Simulation summary

COOH coadsorbed with EtCp on Ru(10-15) (EtCp preadsorbed at 1.8 nm⁻²) (periodic surface cell of 1.69 square nanometres) was studied in RPBE//rev-vdW-DF2 (remark: the same calculation in rev-vdW-DF2 missed its lab check on clean surfaces; the clean surface's cell may differ in width), where its ΔE_ads relative to the clean surface (positive = weaker adsorption) equals 0.07 eV.
H adatom on Mo(321) precovered with 1.2 C6H6 per nm² (periodic surface cell of 1.67 square nanometres) was studied in r2SCAN+rVV10//rev-vdW-DF2 (remark: the same calculation in rev-vdW-DF2 missed its lab check on clean surfaces; the clean surface's cell may differ in width), where its ΔE_ads relative to the clean surface (positive = weaker adsorption) equals -0.04 eV.
Si2Cl6 adsorbed on Ni/Si-terminated NiSi(111) precovered with 1.9 (EtCp) per nm² (periodic surface cell of 1.54 square nanometres) was studied in r2SCAN+rVV10//rev-vdW-DF2 (remark: the same calculation in rev-vdW-DF2 missed its lab check on clean surfaces; the clean surface's cell may differ in width), where its ΔE_ads relative to the clean surface (positive = weaker adsorption) equals -0.04 eV.
SiH2CH3 adsorbed on Co/Si-terminated CoSi(100) precovered with 0.6 iPr-dad per nm² (1.56 nm² cell, iPr-dad: 1,4-diisopropyl-1,4-diazabutadiene) was studied in optB88-vdW//rev-vdW-DF2 (remark: the same calculation in rev-vdW-DF2 missed its lab check on clean surfaces; the clean surface's cell may differ in width), where its ΔE_ads relative to the clean surface (positive = weaker adsorption) equals -0.17 eV.
Within r2SCAN+rVV10//rev-vdW-DF2, HI adsorbed on Rh(111) precovered with 1.9 (EtCp) per nm² (1.57 nm² cell) (remark: the same calculation in rev-vdW-DF2 missed its lab check on clean surfaces; an adsorbed state may be short-lived; the clean surface was searched harder than the layer; the slab's lower magnetic state isn't used; the clean surface's cell may differ in width) is found to have a ΔE_ads relative to the clean surface (positive = weaker adsorption) of 0.24 eV.
SiH(CH3)3/Ir(111) with 3.1 acac nm⁻² preadsorbed (1.61 nm² cell, acac: acetylacetonate) was studied in RPBE//rev-vdW-DF2 (remark: the same calculation in rev-vdW-DF2 missed its lab check on clean surfaces; it may split as it lands; the layer has a lower arrangement that the search missed; the search may have missed a lower arrangement of the layer; the clean surface's cell may differ in width), where its ΔE_ads relative to the clean surface (positive = weaker adsorption) equals -0.03 eV.
Ti(CH3)Cl3 adsorbed on the Al-terminated (110) face of Al3Ti after preadsorption of 5.7 C2H5 species per nm² (periodic surface cell of 1.4 square nanometres) was studied in optB88-vdW//rev-vdW-DF2 (remark: the same calculation in rev-vdW-DF2 missed its lab check on clean surfaces; an adsorbed state may be short-lived; it binds differently on the clean surface), where its ΔE_ads relative to the clean surface (positive = weaker adsorption) equals 1.73 eV.
Within rev-vdW-DF2, RhF6 adsorbed on Si-terminated MnP-type RhSi(011) (axes b < a < c) precovered with 7.6 CH3 per nm² (periodic surface cell of 1.58 square nanometres) (remark: this method missed its lab check on clean surfaces; the layer rearranges into a higher form than its reference, and a lower one may exist; it may split as it lands; the search may have missed a lower arrangement of the layer) is found to have a ΔE_ads relative to the clean surface (positive = weaker adsorption) of 1.50 eV.
H2(ads) on (Al,Ir)-terminated IrAl(110) with preadsorbed Al (3.9 nm⁻²) (periodic surface cell of 1.02 square nanometres) was studied in r2SCAN+rVV10//rev-vdW-DF2 (remark: the same calculation in rev-vdW-DF2 missed its lab check on clean surfaces; it may split as it lands), where its ΔE_ads relative to the clean surface (positive = weaker adsorption) equals -0.02 eV.
Within rev-vdW-DF2, CH4 on Al3Ta(110) with Al termination and an Ta precoverage of 17.9 per nm² (periodic surface cell of 1.4 square nanometres) (remark: this method missed its lab check on clean surfaces; it binds differently on the clean surface) is found to have a ΔE_ads relative to the clean surface (positive = weaker adsorption) of -0.16 eV.